compound	system	theory	remark	result
amorphous ternary oxide containing gallium and zinc in a mole ratio of 1 to 5	O atom (bonded to 1 Ga and 3 Zn; 3.77 Å from the defect) at an O vacancy (charge 0; the missing O was bonded to 4 Zn; nearest metals Zn at 1.6 Å, Zn at 1.7 Å, Zn at 1.9 Å, Zn at 2.4 Å and Zn at 3.1 Å)	LAK on r2SCAN geometries	such values missed their lab check; a learned potential made the glass	¹⁷O quadrupole coupling C_Q (eQV_zz/h) -2.73 MHz
Ge	pair made of substitutional phosphorus and substitutional phosphorus, spin magnetic moments of 0 and 1 μB in charge states +2 and +1, respectively	DD-r2SCAN	the pair isn't bound at some charges; from an extrapolated curve; such values missed their lab check	reorganization energy in charge state +1, from the optimized geometry of charge state +2 0.33 eV; Huang–Rhys factor S for relaxation in charge state +1 from the geometry of charge state +2 21
amorphous ternary oxide containing indium and gallium in a mole ratio of 3 to 1	O atom (bonded to 4 In; 3.25 Å from the defect) at two interstitial H from a split H2 (charge 0; as one H on metal and a hydroxyl; the metals nearest to either H are In at 1.9 Å, In at 2.4 Å, Ga at 2.4 Å, In at 2.5 Å and In at 2.9 Å)	DFT (r2SCAN)	not checked against measurements; a learned potential made the glass; with the core hole its sign may differ	initial-state O 1s core-level binding energy shift relative to the O average in the defect-free film 0.72 eV; defect-induced initial-state shift in the O 1s binding energy of the same atom 0.17 eV
clean (001)-oriented monoclinic HfO2 surface	surface Hf atom (bonded to 4 O and 2 H, and to Si of the adsorbate; 0.8 Å below the adsorbate-free surface's top heavy atom) beside intact adsorbed SiH4, surface concentration Γ = 0.95 nm⁻²	HSE06 ΔSCF on r2SCAN+rVV10 geometries	its lab check passed, but had no case like this; the surface is metastable, as it has a lower form; its calibration, in a metal, may not carry over; at best metastable, as a reacted form is lower; a bond of the surface opens; less sure for a transition metal in a compound	Hf 4f7/2 BE (vs. E_vac of the adsorbate-free surface, one-point calibration to experiment) 22.00 eV